{"formula": "rock-salt HoSe", "xc": "r2SCAN meta-GGA", "Ho RMS displacement per axis at 0 K [Å]": 0.038, "Se RMS displacement per axis at 0 K [Å]": 0.040}